Calculated properties

Crystal & System & Method & Remark & Thermodynamic threshold (T = 0 K) [eV] \\
\hline
the gas-phase dissociative electron attachment e⁻ + TiCl(NH2) → TiCl⁻ + NH2 & - & B2GP-PLYP-D3(BJ)//ωB97X-D3(BJ) & not checked against measurements & 2.92 \\
the gas-phase dissociative electron attachment e⁻ + EtC≡CEt → CH3CH2CC⁻ + C2H5 & parent molecule: 3-hexyne & CCSD(T)//ωB97X-D3(BJ) & not checked against measurements & 2.47 \\
gas-phase dissociative ionization e⁻ + MoF5(SMe) → MoF5⁺ + SMe + 2 e⁻ & - & PBE0-D3(BJ)//ωB97X-D3(BJ) & not checked against measurements & 11.39 \\
the gas-phase dissociative ionization e⁻ + SnClBr → SnCl + Br⁺ + 2 e⁻ & - & PBE0-D3(BJ)//ωB97X-D3(BJ) & not checked against measurements & 15.14 \\
the gas-phase ion-pair formation e⁻ + SbF2Cl → SbFCl⁺ + F⁻ + e⁻ & - & B2GP-PLYP-D3(BJ)//ωB97X-D3(BJ) & not checked against measurements & 9.83 \\
the gas-phase dissociative ionization e⁻ + TeCl4 → TeCl3⁺ + Cl + 2 e⁻ & - & CCSD(T)//ωB97X-D3(BJ) & not checked against measurements & 10.22 \\
the gas-phase dissociative electron attachment e⁻ + SO2F2 → SOF2 + O⁻ & - & ωB97M-V//ωB97X-D3(BJ) & not checked against measurements & 2.62 \\
gas-phase ion-pair formation e⁻ + Hdmap → (CH3)2NCH2C(CH3)OH⁺ (rearranged) + H⁻ + e⁻ & parent molecule: 1-dimethylamino-2-propanol & ωB97M-V//ωB97X-D3(BJ) & not checked against measurements & 7.97 \\
gas-phase dissociative electron attachment e⁻ + As(iPr)Cl2 → As(iPr)Cl + Cl⁻ & - & ωB97M-V//ωB97X-D3(BJ) & not checked against measurements & -0.25 \\
the gas-phase dissociative electron attachment e⁻ + Rh(SiH3) → Rh⁻ + SiH3 & - & CCSD(T)//ωB97X-D3(BJ) & not checked against measurements; an atom's spin-orbit lowering may be too small & 1.71 \\
dissociative ionization of gas-phase FeOF$_2$ by electron impact to give FeOF⁺ + F + 2e⁻ & - & ωB97M-V//ωB97X-D3(BJ) & not checked against measurements; a ground state's spin is unsure & 14.25 \\
CrBr(g) + e⁻ → Cr(g) + Br⁻(g) & - & PBE0-D3(BJ)//ωB97X-D3(BJ) & not checked against measurements & -0.05 \\
dissociative electron ionisation of an isolated IrCl(OH) molecule giving neutral Ir(OH), Cl⁺ and 2 outgoing electrons & - & r2SCAN-D4//ωB97X-D3(BJ) & not checked against measurements & 17.23 \\
the gas-phase dissociative electron attachment e⁻ + SiMe2(OSiMe3)2 → CH3Si(O)(CH3)OSi(CH3)3⁻ + SiMe3 & parent molecule: octamethyltrisiloxane & PBE0-D3(BJ)//ωB97X-D3(BJ) & not checked against measurements & 2.56 \\
the gas-phase ion-pair formation e⁻ + AlBr3(NHMe2) → AlBr3⁻ + HNMe2⁺ + e⁻ & - & PBE0-D3(BJ)//ωB97X-D3(BJ) & not checked against measurements & 8.24 \\
gas-phase ion-pair formation e⁻ + InMe2(OiPr) → InMe2⁺ + OiPr⁻ + e⁻ & - & ωB97M-V//ωB97X-D3(BJ) & not checked against measurements & 7.55 \\
electron attachment to an isolated Si(CF$_3$)$_2$ molecule with dissociation into neutral Si(CF$_3$) and the CF$_3$⁻ anion & - & B2GP-PLYP-D3(BJ)//ωB97X-D3(BJ) & not checked against measurements & 1.21 \\
gas-phase dissociative electron attachment e⁻ + Si(OMe)2 → Si(OMe)⁻ + OCH3 & - & r2SCAN-D4//ωB97X-D3(BJ) & not checked against measurements & 3.89 \\
formation of rearranged CF$_3$CH$_2$⁺ from CF$_3$CH$_2$CHF$_2$ by electron impact in the gas phase (other products: CHF$_2$ + 2e⁻) & parent molecule: 1,1,1,3,3-pentafluoropropane & CCSD(T)//ωB97X-D3(BJ) & - & 13.10 \\
O$_2$CH⁻ formation via the gas-phase ion-pair process Pt(O$_2$CH) + e → O$_2$CH⁻ + Pt⁺ + e & - & CCSD(T)//ωB97X-D3(BJ) & not checked against measurements; includes a large, rough spin-orbit shift & 8.46 \\
dissociative attachment process e + TeH(SiH$_3$) → H⁻ + Te(SiH$_3$) in the gas phase & - & ωB97M-V//ωB97X-D3(BJ) & not checked against measurements & 1.92 \\
gas-phase dissociative ionization e⁻ + BCl(OtBu) → B(OtBu) + Cl⁺ + 2 e⁻ & - & B2GP-PLYP-D3(BJ)//ωB97X-D3(BJ) & not checked against measurements & 16.02 \\
dissociative ionization of gaseous ScCl$_2$(SH) by electron impact to give ScCl$_2$ + SH⁺ + 2 e⁻ & - & ωB97M-V//ωB97X-D3(BJ) & not checked against measurements & 14.26 \\
gas-phase dissociative electron attachment e⁻ + InH2(SMe) → InH(SMe) + H⁻ & - & B2GP-PLYP-D3(BJ)//ωB97X-D3(BJ) & not checked against measurements & 2.36 \\
the gas-phase ion-pair formation e⁻ + ReF4 → ReF3⁺ + F⁻ + e⁻ & - & ωB97M-V//ωB97X-D3(BJ) & not checked against measurements & 10.25 \\
gas-phase dissociative electron attachment e⁻ + SeCl(NHMe) → SeCl + NHMe⁻ & - & r2SCAN-D4//ωB97X-D3(BJ) & not checked against measurements & 2.11 \\
the gas-phase ion-pair formation e⁻ + AuMe(PF3) → AuMe⁺ + PF3⁻ + e⁻ & - & B2GP-PLYP-D3(BJ)//ωB97X-D3(BJ) & not checked against measurements & 11.31 \\
gas-phase dissociative ionization e⁻ + TiCpH2 → TiCpH⁺ + H + 2 e⁻ & - & r2SCAN-D4//ωB97X-D3(BJ) & not checked against measurements & 8.99 \\
dissociative ionization of gas-phase SiFCl$_2$I by electron impact to give SiFCl$_2$⁺ + I + 2e⁻ & - & PBE0-D3(BJ)//ωB97X-D3(BJ) & not checked against measurements & 11.41 \\
gas-phase dissociative ionization e⁻ + Cu(CNMe) → Cu⁺ + CNMe + 2 e⁻ & CNMe: methyl isocyanide & ωB97M-V//ωB97X-D3(BJ) & not checked against measurements & 8.35 \\
dissociative attachment of a free electron to an isolated TaF molecule to form Ta⁻ and F & - & ωB97M-V//ωB97X-D3(BJ) & not checked against measurements; includes a large, rough spin-orbit shift; an atom's spin-orbit lowering may be too small & 6.13 \\
gas-phase dissociative electron attachment e⁻ + PCl2(OiPr) → PCl(OiPr) + Cl⁻ & - & PBE0-D3(BJ)//ωB97X-D3(BJ) & not checked against measurements & 0.02 \\